Compound & Symmetry & Case & Functional & Remark & Substitution energy [eV] \\
\hline
rhombohedral Rh$_4$SiP & R-3m & sulfur substitutional on phosphorus, substituted fraction x = 1/4 & DFT-HSE06 & doubtful & 1.33 \\
CsCl-type RhIn & Pm-3m & Pb substituting for In, 1 in 16 & r²SCAN+SOC & - & 1.64 \\
tetragonal Y$_2$Pd$_3$ZnSi$_4$ & P-4m2 & nickel substitutional on palladium (5-fold site), substituted fraction x = 1/12 & DFT-PBEsol & - & -0.17 \\
orthorhombic GaAl$_3$P$_4$ & Pmm2 & tin substitutional on aluminum (site 1 of 2), substituted fraction x = 1/12 & vdW-DF3-opt2 & doubtful: it includes the strain energy of another functional's geometry & 2.25 \\
α-PbO2-type SnO$_2$ & Pbcn & cadmium substitutional on tin, substituted fraction x = 1/8 & PET-OMat-S (machine-learned potential) & - & 5.19 \\
hexagonal AuAl & P-6m2 & tin substitutional on aluminum, substituted fraction x = 1/12 & r²SCAN+SOC & doubtful & 0.97 \\
hexagonal Ge2Bi2Te5 & P-3m1 & P substituting for Te (next to 3 Bi and 3 Ge), 1 in 20 & r²SCAN+rVV10 & doubtful & 0.96 \\
monoclinic Rb$_2$OsF$_2$Br$_4$ & C2/m & vanadium substitutional on osmium, substituted fraction x = 1/4 & DFT-PBEsol & - & -4.33 \\
beta-PbO$_2$ & - & copper substitutional on lead, substituted fraction x = 1/8 & DFT-PBEsol & - & 3.40 \\
NbRh & P4/mmm & Pb substituting for Nb, 1 in 16 & DFT-HSE06 & doubtful: it includes the strain energy of another functional's geometry & 0.70 \\
orthorhombic BaIrPdIn$_2$ & Cmme & cadmium substitutional on indium (5-fold site), substituted fraction x = 1/12 & DFT-PBEsol & - & 0.53 \\
hexagonal Ga2S3 & P61 & Cd substituting for Ga (site 2 of 2), 1 in 12 & DFT-PBEsol & - & 1.22 \\